Compound; Space group; Case; Method; Cell volume per atom [Å^3/atom]
AlAuS2; C2/c, monoclinic; (001) biaxial strain, ε = +1.5%; r2SCAN; 19.2